Relaxed structures from a DFT study of these cases:
- bis(ethylcyclopentadienyl)ruthenium adsorbed on a full inhibitor layer of octylphosphonic acid (bound by OctPO3H2 + OH* → PC8H18O3* + H2O; 4.1 per nm²) on amorphous SiO2 with 4.1 OH per nm²
- the reaction [C8H17O3P]H* + Ru(EtCp)2 → [C8H17O3P]Ru(EtCp)* + EtCpH (Ru(EtCp)2 = bis(ethylcyclopentadienyl)ruthenium) at a full inhibitor layer of octylphosphonic acid (bound by OctPO3H2 + OH* → PC8H18O3* + H2O; 4.1 per nm²) on amorphous SiO2 with 4.1 OH per nm²
- bis(ethylcyclopentadienyl)ruthenium adsorbed on a full inhibitor layer of octylphosphonic acid (bound by OctPO3H2 + OH* → PC8H18O3* + H2O; 4.1 per nm²), less one molecule per cell, on amorphous SiO2 with 4.1 OH per nm²
- the reaction [C8H17O3P]H* + Ru(EtCp)2 → [C8H17O3P]Ru(EtCp)* + EtCpH (Ru(EtCp)2 = bis(ethylcyclopentadienyl)ruthenium) at a full inhibitor layer of octylphosphonic acid (bound by OctPO3H2 + OH* → PC8H18O3* + H2O; 4.1 per nm²), less one molecule per cell, on amorphous SiO2 with 4.1 OH per nm²
- the reaction O-H* + Ru(EtCp)2 → O-Ru(EtCp)* + EtCpH (Ru(EtCp)2 = bis(ethylcyclopentadienyl)ruthenium) at a full inhibitor layer of octylphosphonic acid (bound by OctPO3H2 + OH* → PC8H18O3* + H2O; 4.1 per nm²), less one molecule per cell, on amorphous SiO2 with 4.1 OH per nm²

They can include metastable forms and reference structures, such as a clean host or a free molecule. Learned potentials proposed many of the starting structures, and made any amorphous part.

A slab (C54H115O70P5RuSi29), relaxed in r2SCAN+rVV10 with the first 34 atoms held:
274
Lattice="12.0481 0 0 -0.1842 12.0409 0 0 0 37.5" pbc="T T F"
H 6.495 8.504 6
H 1.397 2.37 6.221
H 5.891 4.253 6.189
H 11.44 11.547 6.236
O 0.269 11.591 6.618
O 0.771 2.226 6.933
O 8.161 3.645 7.092
H 10.633 4.226 7.212
Si 6.606 3.958 7.436
Si 6.571 8.685 7.449
Si 0.771 0.764 7.654
O 7.192 10.182 7.743
H 2.94 4.14 7.884
Si 9.444 3.98 8.027
O 5.941 2.668 8.148
O 7.549 7.546 8.092
O 5.076 8.57 8.086
O 2.237 0.405 8.21
O 6.488 5.182 8.481
O 9.145 0.083 8.704
O 11.695 0.874 8.784
O 9.067 5.368 8.81
O 3.884 10.753 8.875
O 9.703 2.679 8.951
Si 7.654 6.183 8.968
Si 7.948 10.878 9.001
Si 3.326 0.06 9.347
Si 10.2 1.178 9.301
Si 4.285 9.267 9.312
O 8.806 9.659 9.647
O 2.968 8.441 9.835
O 6.863 11.426 10.101
O 5.329 9.28 10.562
O 2.308 11.819 10.685
Si 2.986 4.297 9.326
O 2.992 5.894 9.432
O 4.476 1.165 9.666
Si 5.359 2.529 9.688
O 4.354 3.747 9.981
O 1.764 3.62 10.157
O 7.344 6.434 10.543
Si 2.86 7.013 10.557
O 10.254 1.069 10.906
O 6.459 2.671 10.909
Si 9.212 9.483 11.209
O 1.421 6.802 11.266
O 10.704 10.018 11.434
O 4.159 6.996 11.54
O 11.691 3.194 11.553
Si 1.258 3.31 11.669
O 8.995 7.986 11.74
Si 7.095 11.454 11.694
O 8.976 3.155 11.817
Si 10.385 2.328 11.928
Si 4.951 8.383 11.896
Si 7.663 7.082 11.993
Si 2.012 0.324 12.122
O 7.775 0.862 12.14
Si 7.535 2.455 12.125
O 8.254 10.429 12.093
O 2.001 1.955 12.212
O 0.293 11.927 12.264
O 6.393 7.998 12.507
O 1.574 4.581 12.649
O 5.823 11.063 12.62
Si 1.09 6.132 12.704
Si 11.498 10.633 12.69
O 3.866 9.19 12.8
O 11.575 6.26 13.148
O 0.471 9.435 13.064
O 7.925 6.044 13.19
O 2.708 11.595 13.261
O 10.614 1.781 13.417
O 7.215 2.757 13.722
O 1.84 7.135 13.758
Si 3.285 10.217 13.91
O 10.526 11.174 13.891
Si 1.104 8.515 14.232
Si 5.868 11.124 14.244
Si 10.276 0.606 14.466
O 6.106 0.612 14.65
Si 11.057 6.731 14.633
O 9.533 7.128 14.662
O 7.136 10.2 14.728
O 8.692 0.712 14.773
O 4.016 5.147 14.756
Si 8 6.36 14.826
Si 7.345 1.604 14.888
O 2.228 9.464 14.892
O 4.528 10.533 14.885
O 6.407 5.64 14.998
O 11.901 8.054 15.142
H 3.108 4.99 15.185
O 7.328 7.805 15.447
H 9.755 9.644 15.541
H 3.671 0.623 15.597
O 11.495 5.543 15.673
O 11.081 0.861 15.844
P 5.151 5.321 15.785
H 2.622 2.009 15.887
P 7.476 9.246 15.911
O 1.865 4.77 16.016
O 8.632 5.391 16.009
H 1.132 11.922 16.205
H 10.863 1.713 16.252
C 3.08 1.133 16.353
O 7.194 2.043 16.445
H 4.673 7.576 16.435
C 9.113 9.726 16.419
O 5.299 4.016 16.596
H 8.998 10.792 16.646
P 0.63 5.234 16.69
C 4.699 6.61 16.948
C 2.008 0.242 16.972
O 9.832 3.475 16.993
H 1.58 7.385 17.015
O 6.439 9.434 17.031
H 3.774 1.505 17.113
H 6.196 3.978 17.116
H 3.667 6.359 17.221
H 11.056 3.858 17.347
P 8.806 4.558 17.319
H 10.014 7.982 17.289
H 6.468 10.468 17.301
H 2.268 11.386 17.423
O 6.777 11.769 17.369
H 0.795 1.906 17.506
C 0.877 6.78 17.596
H -0.067 7.328 17.566
C 9.721 8.984 17.612
O 0.009 4.202 17.652
P 7.06 1.171 17.791
H 9.363 1.557 17.859
O 7.463 4.165 17.856
H 6.574 7.004 17.934
H 10.645 9.508 17.882
C 1.232 1.039 18.007
H 11.281 11.937 18.056
C 5.569 6.675 18.207
H 4.351 11.393 18.212
H 10.436 6.048 18.352
C 8.623 1.411 18.642
O 5.885 1.698 18.596
C 9.503 5.569 18.646
H 5.683 5.675 18.631
H 7.992 8.173 18.554
H 1.947 1.475 18.716
H 4.689 8.558 18.747
C 0.125 0.321 18.774
C 8.792 8.866 18.815
H 8.766 6.342 18.859
H 1.585 8.834 18.942
H 3.88 3.606 19.029
C 1.352 6.697 19.042
H 8.288 9.819 18.987
H 9.243 11.503 19.024
H 11.197 2.181 19.08
H 2.374 6.314 19.08
H 8.55 2.37 19.152
C 4.956 7.615 19.237
C 4.367 11.293 19.287
H 0.338 11.514 19.353
C 9.1 0.328 19.6
H 10.381 3.855 19.585
H 0.74 5.981 19.596
H 4.014 7.172 19.573
C 11.474 1.32 19.693
H 6.6 3.55 19.655
C 1.241 8.091 19.672
H 6.461 10.594 19.672
H 1.588 3.846 19.844
H 0.176 8.297 19.813
C 9.712 4.669 19.87
H 10.275 7.71 19.87
H 2.322 11.937 19.866
C 3.748 3.859 20.089
H 8.752 4.208 20.12
H 3.911 4.944 20.144
C 9.464 8.403 20.104
C 5.516 10.926 20.063
H 6.677 8.504 20.194
C 3.311 11.625 20.156
H 8.102 12.031 20.248
H 0.157 1.705 20.413
H 10.739 10.106 20.422
C 10.255 0.832 20.466
C 5.795 7.924 20.473
Ru 5.248 0.935 20.557
C 2.341 3.514 20.558
H 2.237 2.431 20.656
C 6.303 3.44 20.693
H 6.979 6.155 20.734
H 8.746 7.822 20.689
H 3.02 8.642 20.745
C 4.82 3.176 20.868
H 11.231 5.786 20.952
C 1.995 8.342 20.98
C 10.001 9.518 20.981
H 9.893 1.665 21.08
C 10.273 5.29 21.146
H 5.205 8.582 21.115
H 10.555 0.052 21.17
H 6.604 4.342 21.235
H 9.185 10.209 21.224
C 6.233 6.729 21.295
H 7.879 1.934 21.417
C 6.837 2.217 21.386
H 5.378 6.057 21.448
C 5.144 11.024 21.434
H 2.118 3.961 21.532
H 9.6 6.061 21.535
H 2.382 6.278 21.488
H 1.544 9.216 21.464
C 3.78 11.479 21.507
H 11.122 3.429 21.803
C 4.646 2.426 22.045
C 2.065 7.2 21.989
H 11.433 8.306 22.034
C 10.457 4.206 22.2
C 10.632 9.016 22.271
H 5.782 10.786 22.274
C 5.91 1.834 22.384
H 9.489 3.714 22.367
H 1.074 6.99 22.413
H 7.678 7.761 22.523
H -0.158 10.733 22.543
H 2.415 0.398 22.606
H 3.717 2.263 22.57
H 4.043 7.665 22.604
C 6.802 7.113 22.656
H 2.239 10.701 22.686
C 2.898 11.576 22.713
H 9.891 8.445 22.847
H 7.945 5.322 23.001
C 3.075 7.521 23.089
C 11.189 10.136 23.139
H 6.109 1.199 23.233
H 6.065 7.722 23.198
H 0 4.995 23.414
H 10.378 10.819 23.416
C 11.003 4.681 23.538
C 7.184 5.917 23.519
H 6.311 5.261 23.628
H 2.826 8.486 23.55
H 3.207 5.468 23.725
H 10.45 5.569 23.868
H 0.676 8.971 24.124
C 3.6 11.601 24.064
H 4.351 0.478 24.217
H 11.33 2.659 24.167
C 3.206 6.465 24.184
H 4.284 10.756 24.168
C 11.887 9.621 24.389
C 10.92 3.582 24.594
H 4.18 6.573 24.674
H 9.862 3.374 24.803
H 1.117 6.465 24.791
H 8.579 6.968 24.805
C 7.699 6.325 24.891
H 2.867 11.528 24.868
H 11.203 9.032 25.007
H 0.227 10.435 25.005
C 2.109 6.562 25.236
H 6.938 6.883 25.445
H 7.981 5.458 25.492
H 0.661 4.044 25.685
H 2.148 7.53 25.741
C 11.646 3.888 25.901
H 2.206 5.786 25.997
H 11.167 6.008 26.05
H 11.593 3.01 26.552
C 11.094 5.097 26.646
H 10.04 4.951 26.895
H 11.635 5.27 27.578

A slab (C47H105O70P5RuSi29), relaxed in r2SCAN+rVV10 with the first 34 atoms held:
257
Lattice="12.0481 0 0 -0.1842 12.0409 0 0 0 37.5" pbc="T T F"
H 6.495 8.504 6
H 1.397 2.37 6.221
H 5.891 4.253 6.189
H 11.44 11.547 6.236
O 0.269 11.591 6.618
O 0.771 2.226 6.933
O 8.161 3.645 7.092
H 10.633 4.226 7.212
Si 6.606 3.958 7.436
Si 6.571 8.685 7.449
Si 0.771 0.764 7.654
O 7.192 10.182 7.743
H 2.94 4.14 7.884
Si 9.444 3.98 8.027
O 5.941 2.668 8.148
O 7.549 7.546 8.092
O 5.076 8.57 8.086
O 2.237 0.405 8.21
O 6.488 5.182 8.481
O 9.145 0.083 8.704
O 11.695 0.874 8.784
O 9.067 5.368 8.81
O 3.884 10.753 8.875
O 9.703 2.679 8.951
Si 7.654 6.183 8.968
Si 7.948 10.878 9.001
Si 3.326 0.06 9.347
Si 10.2 1.178 9.301
Si 4.285 9.267 9.312
O 8.806 9.659 9.647
O 2.968 8.441 9.835
O 6.863 11.426 10.101
O 5.329 9.28 10.562
O 2.308 11.819 10.685
Si 2.981 4.299 9.328
O 2.96 5.895 9.449
O 4.472 1.17 9.668
Si 5.355 2.535 9.681
O 4.355 3.757 9.976
O 1.772 3.602 10.159
O 7.352 6.431 10.546
Si 2.845 7.019 10.572
O 10.268 1.07 10.907
O 6.472 2.693 10.88
Si 9.214 9.486 11.209
O 1.414 6.815 11.304
O 10.711 10.006 11.439
O 4.153 7 11.544
O 11.699 3.206 11.551
Si 1.265 3.308 11.674
O 8.997 7.991 11.744
Si 7.1 11.465 11.691
O 8.999 3.159 11.814
Si 10.404 2.327 11.931
Si 4.954 8.381 11.896
Si 7.67 7.081 11.997
Si 2.013 0.314 12.126
O 7.782 0.88 12.106
Si 7.546 2.472 12.088
O 8.259 10.44 12.089
O 1.99 1.944 12.221
O 0.307 11.885 12.277
O 6.396 7.994 12.505
O 5.826 11.101 12.623
O 1.591 4.579 12.652
Si 1.103 6.129 12.744
Si 11.495 10.606 12.709
O 3.881 9.193 12.811
O 0.423 9.39 13.132
O 7.951 6.058 13.201
O 11.6 6.228 13.239
O 2.714 11.599 13.273
O 10.662 1.776 13.416
O 7.193 2.782 13.671
O 1.866 7.135 13.786
Si 3.296 10.219 13.917
O 10.523 11.169 13.895
Si 5.878 11.15 14.247
Si 1.109 8.492 14.289
Si 10.273 0.603 14.454
O 6.106 0.637 14.677
O 8.682 0.728 14.681
O 3.956 5.113 14.656
Si 11.061 6.696 14.72
O 9.535 7.093 14.732
O 7.158 10.222 14.695
Si 7.357 1.638 14.832
Si 7.968 6.369 14.842
O 6.335 5.702 14.92
O 2.236 9.474 14.906
O 4.536 10.56 14.889
H 3.071 4.936 15.097
O -0.1 7.993 15.24
O 7.315 7.833 15.444
H 9.803 9.553 15.559
P 5.071 5.378 15.699
O 11.415 5.503 15.781
O 11.018 0.831 15.871
P 7.494 9.279 15.892
O 1.8 4.737 16.038
O 8.505 5.374 16.054
H 3.006 0.445 16.167
H 4.623 7.677 16.193
H 10.714 1.621 16.342
O 7.291 2.121 16.381
C 9.142 9.707 16.412
O 5.224 4.124 16.574
H 9.075 10.785 16.594
H 0.732 11.433 16.744
P 0.558 5.103 16.755
C 4.571 6.74 16.755
H 3.515 6.547 16.974
O 6.46 9.532 16.999
C 2.867 0.215 17.225
O 9.642 3.465 17.151
H 6.113 4.114 17.155
H 1.464 7.234 17.322
H 6.58 10.57 17.269
O 7.076 11.82 17.303
H 10.939 3.77 17.401
P 8.637 4.586 17.402
H 9.938 7.962 17.384
H 3.49 11.516 17.438
P 6.913 1.207 17.642
O 11.984 3.977 17.611
C 1.302 11.745 17.623
H 3.05 1.21 17.693
H 0.461 1.592 17.686
C 9.675 8.987 17.657
C 0.8 6.534 17.839
H 6.418 7.025 17.838
O 5.437 1.449 17.901
O 7.269 4.236 17.927
H 11.891 7.056 17.928
H 10.612 9.482 17.938
C 5.368 6.812 18.057
H 1.411 10.861 18.263
C 0.723 0.786 18.373
H 10.294 6.031 18.437
H 10.637 11.931 18.39
H 5.356 5.83 18.535
H 4.77 8.825 18.519
H 8.785 2.232 18.563
H 7.872 8.313 18.571
C 9.325 5.618 18.717
C 8.708 8.961 18.838
H 8.629 6.441 18.876
C 7.955 1.697 19.02
C 4.808 7.852 19.017
H 8.257 9.948 18.973
C 11.545 0.288 19.11
H 1.403 1.245 19.102
Ru 4.252 0.443 19.209
H 2.373 5.852 19.156
C 1.344 6.223 19.234
H 3.772 7.573 19.235
H 8.657 11.793 19.216
H 10.712 2.231 19.27
H 1.673 8.322 19.511
H 7.407 2.428 19.615
H 3.743 3.449 19.609
H 10.129 3.926 19.747
H 0.76 5.415 19.687
H 11.651 11.487 19.753
C 8.508 0.557 19.87
C 10.924 1.399 19.946
C 9.449 4.748 19.976
H 10.181 7.847 19.956
C 1.298 7.48 20.107
H 8.473 4.293 20.172
H 6.511 8.527 20.164
C 9.316 8.485 20.158
H 3.39 9.883 20.195
H 0.251 7.722 20.324
C 5.582 7.974 20.331
H 7.729 0.131 20.507
H 6.686 6.11 20.472
C 3.645 10.879 20.523
H 11.683 1.777 20.643
H 10.402 10.283 20.586
H 5.891 10.817 20.605
C 9.674 1.025 20.739
C 3.812 3.557 20.695
H 8.595 7.847 20.675
C 4.981 11.384 20.733
H 1.657 11.874 20.706
C 2.731 11.928 20.795
H 4.872 3.589 20.955
H 3.37 4.515 20.972
H 5.017 6 20.97
C 5.899 6.649 21.016
H 4.997 8.58 21.031
C 5.063 0.715 21.123
C 3.665 1.07 21.123
H 2.032 2.417 21.129
H 10.89 5.905 21.128
C 9.729 9.597 21.105
H 3.134 7.134 21.156
H 5.886 1.38 21.341
H 9.354 1.889 21.328
C 9.933 5.39 21.274
C 3.09 2.419 21.411
C 2.102 7.407 21.401
H 8.845 10.189 21.373
H 9.927 0.243 21.46
H 9.223 6.147 21.62
H 2.159 8.41 21.843
H 10.845 3.598 22.045
H 1.362 5.468 22.047
H 11.257 8.455 22.096
C 10.073 4.316 22.347
H 9.137 3.743 22.379
C 10.408 9.093 22.371
H 3.121 2.585 22.496
C 1.602 6.448 22.478
C 6.293 6.826 22.476
H 7.199 7.445 22.55
H 11.557 10.878 22.692
H 7.365 4.983 22.764
H 0.67 6.831 22.906
H 9.72 8.447 22.932
H 5.504 7.391 22.988
H 5.643 4.864 23.054
H 3.508 5.728 23.126
C 6.515 5.511 23.21
C 10.908 10.213 23.275
C 2.665 6.275 23.562
H 10.06 10.826 23.6
C 10.371 4.809 23.756
H 11.389 5.211 23.803
H 3.06 7.265 23.831
H 9.699 5.639 24.001
H 0.501 9.122 24.174
H 10.746 2.8 24.404
C 11.67 9.692 24.485
H 1.654 4.662 24.577
C 6.742 5.704 24.702
H 9.154 3.398 24.821
C 10.213 3.683 24.775
C 2.2 5.577 24.837
H 7.607 6.345 24.89
H 11.044 9.026 25.085
H -0.038 10.502 25.132
H 6.915 4.755 25.214
H 5.875 6.181 25.166
H 0.408 6.758 25.223
H 3.077 5.255 25.407
C 1.337 6.471 25.72
H 1.872 7.39 25.971
H 11.793 4.192 26.135
C 10.715 4.007 26.179
H 10.185 6.117 26.259
H 1.067 5.977 26.655
H 10.584 3.125 26.814
C 10.02 5.199 26.826
H 8.941 5.037 26.885
H 10.388 5.369 27.839
